Computed values

YScGa$_{2}$O$_{6}$ (P$\bar{3}$) was studied in HSE06, where its YGaO$_{3}$–ScGaO$_{3}$ mixing energy (P63cm endmembers as reference) equals -1.168 meV atom⁻¹.

Within HSE06, YSc$_{5}$Ga$_{6}$O$_{18}$ (P3) is found to have an YGaO$_{3}$–ScGaO$_{3}$ mixing energy (P63cm endmembers as reference) of 2.529 meV atom⁻¹.